tetragonal PtAgCu₂ intermetallic (I4/mmm), Ni at the Cu position, 1 out of 16
functional: HSE06
DOS near EF (about ±0.4 eV): 0.239 states/eV per atom

monoclinic B₂Cu₂HgSe₈Zn₃ (C2)
functional: r2SCAN
electron effective mass: 0.13 m_e